Simulation summary

HSE06 run on ZnBeO2 (No. 33), temperature: 300 finished: lattice thermal conductivity in its best direction at 300 K by the Boltzmann equation in HSE06 = 23.82 W/(m K), mean lattice thermal conductivity with one isotope of each element at 300 K by the Boltzmann equation in HSE06 = 23.71 W/(m K), share of the heat-carrying phonons' scattering that is by four-phonon collisions at 300 K by the Boltzmann equation in HSE06 = 3.7 %, free path beyond which half of the heat is carried at 300 K by the Boltzmann equation in HSE06 = 196.2 nm, lattice thermal conductivity along a at 300 K by the Boltzmann equation in HSE06 = 20.34 W/(m K), lattice thermal conductivity along b at 300 K by the Boltzmann equation in HSE06 = 23.74 W/(m K)
HSE06 run on Ag2CdSiTeSe3 (No. 8) finished: lattice thermal conductivity in its best direction at 300 K by the Boltzmann equation in HSE06 = 0.92 W/(m K)
HSE06 run on Hf3O3N2 (No. 63) finished: lattice thermal conductivity in its best direction at 300 K by the Boltzmann equation in HSE06 = 18.45 W/(m K)
HSE06 run on AgZn2AlTe4 (No. 121), temperature: 300 finished: lattice thermal conductivity in its best direction at 300 K by the Boltzmann equation in HSE06 = 4.95 W/(m K), mean lattice thermal conductivity with one isotope of each element at 300 K by the Boltzmann equation in HSE06 = 4.91 W/(m K), share of the heat-carrying phonons' scattering that is by four-phonon collisions at 300 K by the Boltzmann equation in HSE06 = 18.8 %, free path beyond which half of the heat is carried at 300 K by the Boltzmann equation in HSE06 = 163.6 nm, lattice thermal conductivity along a at 300 K by the Boltzmann equation in HSE06 = 4.95 W/(m K), lattice thermal conductivity along b at 300 K by the Boltzmann equation in HSE06 = 4.95 W/(m K)
HSE06 run on alpha-Cu3V2O8 (P-1), temperature: 300 (remark: without scattering by spins) finished: lattice thermal conductivity in its best direction at 300 K by the Boltzmann equation in HSE06 = 11.06 W/(m K), mean lattice thermal conductivity with one isotope of each element at 300 K by the Boltzmann equation in HSE06 = 6.60 W/(m K), lattice thermal conductivity along a at 300 K by the Boltzmann equation in HSE06 = 8.17 W/(m K), lattice thermal conductivity along b at 300 K by the Boltzmann equation in HSE06 = 3.59 W/(m K), lattice thermal conductivity along c at 300 K by the Boltzmann equation in HSE06 = 6.71 W/(m K)
HSE06 run on chalcopyrite ZnSiAs2 finished: lattice thermal conductivity in its best direction at 300 K by the Boltzmann equation in HSE06 = 21.24 W/(m K)
HSE06 run on Li2BeSiS4 (No. 82) finished: lattice thermal conductivity in its best direction at 300 K by the Boltzmann equation in HSE06 = 16.81 W/(m K)
HSE06 run on BeZnSi2As4 (No. 121) finished: lattice thermal conductivity in its best direction at 300 K by the Boltzmann equation in HSE06 = 45.58 W/(m K), rise in the lattice thermal conductivity in HSE06 at 300 K with one isotope of each element = 5.6 %
HSE06 run on Mg2SeS (No. 115) finished: lattice thermal conductivity in its best direction at 300 K by the Boltzmann equation in HSE06 = 21.17 W/(m K)
HSE06 run on chalcopyrite AgAlSe2, temperature: 300 finished: lattice thermal conductivity in its best direction at 300 K by the Boltzmann equation in HSE06 = 1.20 W/(m K), mean lattice thermal conductivity with one isotope of each element at 300 K by the Boltzmann equation in HSE06 = 1.14 W/(m K), share of the heat-carrying phonons' scattering that is by four-phonon collisions at 300 K by the Boltzmann equation in HSE06 = 27.4 %, free path beyond which half of the heat is carried at 300 K by the Boltzmann equation in HSE06 = 29.2 nm, lattice thermal conductivity along a at 300 K by the Boltzmann equation in HSE06 = 1.20 W/(m K), lattice thermal conductivity along b at 300 K by the Boltzmann equation in HSE06 = 1.20 W/(m K)
HSE06 run on RbMoSbO6 (Ima2) finished: lattice thermal conductivity in its best direction at 300 K by the Boltzmann equation in HSE06 = 2.94 W/(m K)
HSE06 run on Mg4ZnSe5 (P21), temperature: 300, grain: 20 finished: lattice thermal conductivity in its best direction at 300 K by the Boltzmann equation in HSE06 = 12.77 W/(m K), mean lattice thermal conductivity with one isotope of each element at 300 K by the Boltzmann equation in HSE06 = 12.42 W/(m K), share of the heat-carrying phonons' scattering that is by four-phonon collisions at 300 K by the Boltzmann equation in HSE06 = 14.4 %, free path beyond which half of the heat is carried at 300 K by the Boltzmann equation in HSE06 = 128.0 nm, lattice thermal conductivity along a at 300 K by the Boltzmann equation in HSE06 = 11.44 W/(m K), lattice thermal conductivity along b at 300 K by the Boltzmann equation in HSE06 = 12.77 W/(m K)
HSE06 run on hexagonal YGaO3 (No. 185) finished: lattice thermal conductivity in its best direction at 300 K by the Boltzmann equation in HSE06 = 13.49 W/(m K)
HSE06 run on CsErCdTe3 (No. 63), temperature: 300 finished: lattice thermal conductivity in its best direction at 300 K by the Boltzmann equation in HSE06 = 1.02 W/(m K), mean lattice thermal conductivity with one isotope of each element at 300 K by the Boltzmann equation in HSE06 = 0.63 W/(m K), share of the heat-carrying phonons' scattering that is by four-phonon collisions at 300 K by the Boltzmann equation in HSE06 = 22.9 %, free path beyond which half of the heat is carried at 300 K by the Boltzmann equation in HSE06 = 7.5 nm, lattice thermal conductivity along a at 300 K by the Boltzmann equation in HSE06 = 1.02 W/(m K), lattice thermal conductivity along b at 300 K by the Boltzmann equation in HSE06 = 0.24 W/(m K)
HSE06 run on rutile GeO2 (P42/mnm) finished: lattice thermal conductivity in its best direction at 300 K by the Boltzmann equation in HSE06 = 62.81 W/(m K), rise in the lattice thermal conductivity in HSE06 at 300 K with one isotope of each element = 5.31 %
HSE06 run on CaCd4O5 (No. 187) finished: lattice thermal conductivity in its best direction at 300 K by the Boltzmann equation in HSE06 = 14.09 W/(m K)
HSE06 run on AgBTe2 (No. 122) finished: lattice thermal conductivity in its best direction at 300 K by the Boltzmann equation in HSE06 = 1.71 W/(m K)
HSE06 run on SrSnGeO5 (No. 15), temperature: 300 finished: lattice thermal conductivity in its best direction at 300 K by the Boltzmann equation in HSE06 = 5.53 W/(m K), mean lattice thermal conductivity with one isotope of each element at 300 K by the Boltzmann equation in HSE06 = 4.19 W/(m K), share of the heat-carrying phonons' scattering that is by four-phonon collisions at 300 K by the Boltzmann equation in HSE06 = 12.8 %, free path beyond which half of the heat is carried at 300 K by the Boltzmann equation in HSE06 = 17.6 nm, lattice thermal conductivity along a at 300 K by the Boltzmann equation in HSE06 = 4.30 W/(m K), lattice thermal conductivity along b at 300 K by the Boltzmann equation in HSE06 = 3.73 W/(m K)
HSE06 run on defect chalcopyrite ZnGa2S4 finished: lattice thermal conductivity in its best direction at 300 K by the Boltzmann equation in HSE06 = 18.91 W/(m K)
HSE06 run on Li3TmS3 (No. 148) finished: lattice thermal conductivity in its best direction at 300 K by the Boltzmann equation in HSE06 = 3.89 W/(m K)
HSE06 run on Mg2CdZnO4 (I-42m) finished: lattice thermal conductivity in its best direction at 300 K by the Boltzmann equation in HSE06 = 27.99 W/(m K), rise in the lattice thermal conductivity in HSE06 at 300 K with one isotope of each element = 5.9 %
HSE06 run on MgZnS2 (P-4m2) finished: lattice thermal conductivity in its best direction at 300 K by the Boltzmann equation in HSE06 = 18.72 W/(m K)
HSE06 run on CaZrN2 (No. 166) finished: lattice thermal conductivity in its best direction at 300 K by the Boltzmann equation in HSE06 = 15.27 W/(m K)
HSE06 run on CuInTeS (No. 24) finished: lattice thermal conductivity in its best direction at 300 K by the Boltzmann equation in HSE06 = 4.92 W/(m K)
HSE06 run on SrZrN2 (R-3m) finished: lattice thermal conductivity in its best direction at 300 K by the Boltzmann equation in HSE06 = 5.52 W/(m K)
HSE06 run on LiGe2N3 (No. 36), temperature: 300 finished: lattice thermal conductivity in its best direction at 300 K by the Boltzmann equation in HSE06 = 56.73 W/(m K), mean lattice thermal conductivity with one isotope of each element at 300 K by the Boltzmann equation in HSE06 = 53.75 W/(m K), share of the heat-carrying phonons' scattering that is by four-phonon collisions at 300 K by the Boltzmann equation in HSE06 = 3.0 %, free path beyond which half of the heat is carried at 300 K by the Boltzmann equation in HSE06 = 170.2 nm, lattice thermal conductivity along a at 300 K by the Boltzmann equation in HSE06 = 37.63 W/(m K), lattice thermal conductivity along b at 300 K by the Boltzmann equation in HSE06 = 50.07 W/(m K)
HSE06 run on Zn4BeS5 (No. 82), temperature: 300 finished: lattice thermal conductivity in its best direction at 300 K by the Boltzmann equation in HSE06 = 18.09 W/(m K), mean lattice thermal conductivity with one isotope of each element at 300 K by the Boltzmann equation in HSE06 = 18.78 W/(m K), share of the heat-carrying phonons' scattering that is by four-phonon collisions at 300 K by the Boltzmann equation in HSE06 = 8.0 %, free path beyond which half of the heat is carried at 300 K by the Boltzmann equation in HSE06 = 319.8 nm, lattice thermal conductivity along a at 300 K by the Boltzmann equation in HSE06 = 18.09 W/(m K), lattice thermal conductivity along b at 300 K by the Boltzmann equation in HSE06 = 18.09 W/(m K)
HSE06+D3 run on Cd2OTe (No. 122), temperature: 300 finished: lattice thermal conductivity in its best direction at 300 K by the Boltzmann equation in HSE06 = 2.21 W/(m K), mean lattice thermal conductivity with one isotope of each element at 300 K by the Boltzmann equation in HSE06 = 2.17 W/(m K), share of the heat-carrying phonons' scattering that is by four-phonon collisions at 300 K by the Boltzmann equation in HSE06 = 17.6 %, free path beyond which half of the heat is carried at 300 K by the Boltzmann equation in HSE06 = 23.2 nm, lattice thermal conductivity along a at 300 K by the Boltzmann equation in HSE06 = 2.21 W/(m K), lattice thermal conductivity along b at 300 K by the Boltzmann equation in HSE06 = 2.21 W/(m K)
HSE06 run on wadeite-type Rb2TiSi3O9, temperature: 300 finished: lattice thermal conductivity in its best direction at 300 K by the Boltzmann equation in HSE06 = 3.25 W/(m K), mean lattice thermal conductivity with one isotope of each element at 300 K by the Boltzmann equation in HSE06 = 2.60 W/(m K), share of the heat-carrying phonons' scattering that is by four-phonon collisions at 300 K by the Boltzmann equation in HSE06 = 12.5 %, free path beyond which half of the heat is carried at 300 K by the Boltzmann equation in HSE06 = 4.2 nm, lattice thermal conductivity along a at 300 K by the Boltzmann equation in HSE06 = 2.23 W/(m K), lattice thermal conductivity along b at 300 K by the Boltzmann equation in HSE06 = 2.23 W/(m K)
HSE06 run on InGa2N3 (No. 36) finished: lattice thermal conductivity in its best direction at 300 K by the Boltzmann equation in HSE06 = 74.26 W/(m K)
HSE06 run on chalcopyrite LiInSe2 finished: lattice thermal conductivity in its best direction at 300 K by the Boltzmann equation in HSE06 = 9.15 W/(m K)
HSE06 run on scheelite-type SrMoO4 (I41/a) finished: lattice thermal conductivity in its best direction at 300 K by the Boltzmann equation in HSE06 = 3.18 W/(m K)